First-principles data

Si on Se's site in free-standing monolayer 1T-ZrSe2
functional: rev-vdW-DF2
remark: depends on the cell's size; a carrier spreads over the cell; such values missed their lab check
(0/2-) transition level above the valence band: 0.72 eV
(0/2-) transition level below the conduction band: -0.26 eV
position of the 0/-2 defect transition level relative to E_vac: -5.04 eV

Zr substitution at Mo paired with a neighbouring H adatom, free-standing 2D 2H-MoTe2
functional: DFT-HSE06
remark: the same atoms are lower as another defect; such values missed their lab check
(+/0) donor level above the valence band: -0.10 eV
(+/0) donor level below the conduction band: 1.67 eV
position of the +1/0 defect transition level relative to E_vac: -5.32 eV
(0/-) acceptor level above the valence band: 0.60 eV
(0/-) acceptor level below the conduction band: 0.97 eV
position of the 0/-1 defect transition level relative to E_vac: -4.62 eV

added Zn atom in a-SiBCN (8% H), energetically preferred site of each cell, arithmetic mean over cells
functional: PBEsol on r2SCAN geometries
remark: not checked against measurements; the glass is a bond-switching model; the guest binds to a flaw of the glass in some cells; charge or spin leaves the guest in some cells; this method may prefer other sites; a charge between them is left out, as it didn't stay on the guest
(2+/0) transition level above the valence band: 0.19 eV

AlN, substitutional lithium on the aluminum site next to substitutional hafnium on the aluminum site, global-minimum configuration found for each charge state
functional: DFT-r2SCAN
remark: not checked against measurements
(+/0) donor level above the valence band: 0.26 eV
pressure coefficient of ε(+1/0) − EV: -4 meV/GPa
∂(E_CBM − ε(+1/0))/∂P: 46 meV/GPa

beta-Ga2O3 in C2/m, substitutional zirconium on the gallium site next to substitutional nitrogen on the oxygen site, global-minimum configuration found for each charge state
functional: DD-r2SCAN
remark: the pair may not be bound; its two charges lie on unlike sites or axes; not checked against measurements
(+/0) donor level above the valence band: 2.53 eV
pressure coefficient of ε(+1/0) − EV: 3 meV/GPa
∂(E_CBM − ε(+1/0))/∂P: 41 meV/GPa

ZrSiO4 in I41/amd, hydrogen in an interstitial position next to substitutional aluminum on the silicon site, global-minimum configuration found for each charge state
functional: DFT-r2SCAN
remark: the pair may not be bound; not checked against measurements
(0/2-) transition level above the valence band: 4.32 eV
pressure coefficient of ε(0/-2) − EV: 10 meV/GPa
∂(E_CBM − ε(0/-2))/∂P: 17 meV/GPa

excess Co atom in non-crystalline Nb2O5, energetically preferred site of each cell, arithmetic mean over cells
functional: r2SCAN+rVV10 on r2SCAN geometries
remark: not checked against measurements; a learned potential made the glass; charge or spin leaves the guest in some cells; an electronic state is unsure
(+/0) donor level above the valence band: 2.91 eV

Si substitutional at the Sn site of freestanding single-layer SnO
functional: rev-vdW-DF2
remark: an unsure charge correction; such values missed their lab check
(2+/+) double donor level above the valence band: 1.12 eV
(2+/+) double donor level below the conduction band: 1.93 eV
position of the +2/+1 defect transition level relative to E_vac: -4.47 eV

zinc-blende GaP in F-43m, Pd on Ga's site, net spin 2 μB at charge -1 and 1 μB at charge -2
functional: HISS
remark: the spin is unsure; this method missed its lab check
(-/2-) double acceptor level above the valence band: 1.62 eV
(-/2-) double acceptor level below the conduction band: 0.92 eV

Ge4SeS3 in P-1, Pt on Ge's site, an ordered alloy, on the 2i site with 2 S + 1 Se neighbours at a mean 2.48 Å
functional: DD-RSH-CAM
remark: spin-orbit coupling matters here, and is left out; less sure for a partly filled d or f shell; a charge may not be stable
(+/0) donor level above the valence band: 0.05 eV
(+/0) donor level below the conduction band: 1.52 eV

cubic SrTiO3 in Pm-3m, molybdenum in an interstitial position
functional: r2SCAN with HSE06 band edges
remark: a lower state may be missing; less sure for a partly filled d or f shell; the host's gap is unsure
(5+/4+) transition level above the valence band: 1.96 eV
(5+/4+) transition level below the conduction band: 1.37 eV
(4+/2+) transition level below the conduction band: 0.67 eV

ZnSe, vacancy on the zinc sublattice, N↑ − N↓ equivalent to 1 μB at q = +1 and 0 μB at q = 0
functional: DFT-HSE06
remark: the same atoms are lower as another defect
(+/0) donor level above the valence band: 0.07 eV
(+/0) donor level below the conduction band: 2.36 eV

hexagonal La2O3, substitutional copper on the lanthanum site, N↑ − N↓ equivalent to 2 μB at q = +2 and 1 μB at q = +1
functional: DFT-HSE06
remark: it has rearranged away from the named sites; the same atoms are lower as another defect; the host itself traps this carrier about as well
(2+/+) double donor level above the valence band: 0.52 eV
(2+/+) double donor level below the conduction band: 4.72 eV

ZnO, substitutional iridium on the zinc site, global-minimum configuration found for each charge state
functional: DFT-HSE06
remark: not checked against measurements
(2+/+) double donor level above the valence band: 1.50 eV
pressure coefficient of ε(+2/+1) − EV: -14 meV/GPa
∂(E_CBM − ε(+2/+1))/∂P: 30 meV/GPa

InGaZnO4 in P2/m, hydrogen in an interstitial position next to a vacancy on the indium sublattice, with an ordered cation distribution, In sublattice site surrounded by 6 O at 2.19 Å on average, net spin moment 2 μB when the charge is +2 and 1 μB when it is +1
functional: DFT-r2SCAN
remark: the same atoms are lower as another defect; one charge would lose its carrier to a band; this method missed its lab check
(2+/+) double donor level above the valence band: -0.12 eV
(2+/+) double donor level below the conduction band: 1.91 eV

InAl3P4 in P-43m, substitutional lithium on the aluminum site, chemically ordered alloy
functional: DD-RSH-CAM
(2+/0) transition level above the valence band: 0.42 eV
(2+/0) transition level below the conduction band: 2.13 eV
(0/-) acceptor level above the valence band: 0.56 eV
(0/-) acceptor level below the conduction band: 1.99 eV
(-/2-) double acceptor level above the valence band: 0.93 eV
(-/2-) double acceptor level below the conduction band: 1.62 eV

zinc blende AlP in F-43m, gold in an interstitial position
functional: DD-RSH-CAM
remark: a lower state may be missing; spin-orbit coupling matters here, and is left out; less sure for a partly filled d or f shell; a charge may not be stable; this method missed its lab check
(+/0) donor level above the valence band: 2.19 eV
(+/0) donor level below the conduction band: 0.29 eV
(0/-) acceptor level above the valence band: 2.31 eV
(0/-) acceptor level below the conduction band: 0.18 eV

rhombohedral BaTiO3, molybdenum in an interstitial position
functional: r2SCAN with HSE06 band edges
remark: a lower state may be missing; less sure for a partly filled d or f shell; the host's gap is unsure
(2+/+) double donor level above the valence band: 2.98 eV
(2+/+) double donor level below the conduction band: 0.98 eV
(+/0) donor level above the valence band: 3.73 eV
(+/0) donor level below the conduction band: 0.23 eV

Ga3AlP4 in P-43m, substitutional zirconium on the aluminum site, chemically ordered alloy
functional: DD-RSH-CAM
remark: less sure for a partly filled d or f shell; this method missed its lab check
(+/0) donor level above the valence band: 1.53 eV
(+/0) donor level below the conduction band: 0.85 eV
(0/-) acceptor level above the valence band: 2.18 eV
(0/-) acceptor level below the conduction band: 0.19 eV

HfZrO4 in Cmmm, Cu on Zr's site
functional: DD-RSH-CAM
remark: less sure for a partly filled d or f shell; this method missed its lab check
(+/0) donor level above the valence band: 1.62 eV
(+/0) donor level below the conduction band: 4.90 eV
(0/2-) transition level above the valence band: 1.69 eV
(0/2-) transition level below the conduction band: 4.83 eV
(2-/3-) triple acceptor level above the valence band: 5.58 eV
(2-/3-) triple acceptor level below the conduction band: 0.94 eV

interstitial metal atom, Sc, in a-SiN:H with hydrogen concentration of 20 at.%, energetically preferred site of each cell, arithmetic mean over cells
functional: DD-PBE0 on r2SCAN geometries
remark: not checked against measurements; the glass is a bond-switching model; the guest binds to a flaw of the glass in some cells
(3+/+) transition level above the valence band: 1.97 eV
(+/0) donor level above the valence band: 4.19 eV

4H-SiC in P63mc, Sc on Si's site next to a vacancy of C, in its lowest form at each charge
functional: DFT-r2SCAN
remark: the spin is unsure; not checked against measurements
(0/-) acceptor level above the valence band: 1.67 eV
pressure coefficient of ε(0/-1) − EV: -1 meV/GPa
∂(E_CBM − ε(0/-1))/∂P: 3 meV/GPa

monoclinic HfO2 in P21/c, substitutional yttrium on the hafnium site next to substitutional niobium on the hafnium site, global-minimum configuration found for each charge state
functional: HSEsol
remark: not checked against measurements
(+/0) donor level above the valence band: 0.25 eV
pressure coefficient of ε(+1/0) − EV: 7 meV/GPa
∂(E_CBM − ε(+1/0))/∂P: 4 meV/GPa

Al4Sb3As in P-43m, substitutional iodine on the antimony site, chemically ordered alloy
functional: DD-RSH-CAM
remark: spin-orbit coupling matters here, and is left out
(2+/0) transition level above the valence band: 1.19 eV
(2+/0) transition level below the conduction band: 0.29 eV

normal spinel MgAl2O4, substitutional sulfur on the oxygen site
functional: r2SCAN with HSE06 band edges
remark: an unsure finite-size correction; the host's gap may be too narrow
(4+/2+) transition level above the valence band: 1.18 eV
(4+/2+) transition level below the conduction band: 6.00 eV

Ga7AlAs8 in F-43m, Nb on Al's site, an ordered alloy
functional: DD-RSH-CAM
remark: spin-orbit coupling matters here, and is left out; less sure for a partly filled d or f shell
(+/0) donor level above the valence band: 0.32 eV
(+/0) donor level below the conduction band: 1.39 eV

cubic BAs in F-43m, Ti on B's site, in its lowest form at each charge
functional: DD-r2SCAN
remark: not checked against measurements
(0/-) acceptor level above the valence band: 1.30 eV
pressure coefficient of ε(0/-1) − EV: -1 meV/GPa
∂(E_CBM − ε(0/-1))/∂P: -6 meV/GPa

α-GeSe in Pnma, palladium in an interstitial position
functional: DD-RSH-CAM
remark: a lower state may be missing; less sure for a partly filled d or f shell; a charge may not be stable; this method missed its lab check
(2+/+) double donor level above the valence band: 0.25 eV
(2+/+) double donor level below the conduction band: 1.05 eV
(+/0) donor level above the valence band: 0.40 eV
(+/0) donor level below the conduction band: 0.91 eV

Si2CN4 in Aea2, Re on Si's site
functional: DD-RSH-CAM
remark: spin-orbit coupling matters here, and is left out; less sure for a partly filled d or f shell; a charge may not be stable; the carriers may be the host's own
(3+/2+) triple donor level above the valence band: 0.17 eV
(3+/2+) triple donor level below the conduction band: 7.29 eV

monoclinic ZrO2 in P21/c, substitutional silicon on the zirconium site next to substitutional germanium on the zirconium site, global-minimum configuration found for each charge state
functional: DFT-HSE06
remark: not checked against measurements
(+/0) donor level above the valence band: 0.84 eV
pressure coefficient of ε(+1/0) − EV: -5 meV/GPa
∂(E_CBM − ε(+1/0))/∂P: 1 meV/GPa

alpha-Al2O3 in R-3c, Y on Al's site next to interstitial H, in its lowest form at each charge
functional: DD-r2SCAN
remark: not checked against measurements
(+/-) transition level above the valence band: 6.39 eV
pressure coefficient of ε(+1/-1) − EV: 8 meV/GPa
∂(E_CBM − ε(+1/-1))/∂P: 43 meV/GPa

GaAs, substitutional selenium on the arsenic site next to substitutional copper on the gallium site, global-minimum configuration found for each charge state
functional: DFT-r2SCAN
(0/-) acceptor level above the valence band: 0.18 eV
pressure coefficient of ε(0/-1) − EV: -2 meV/GPa
∂(E_CBM − ε(0/-1))/∂P: 113 meV/GPa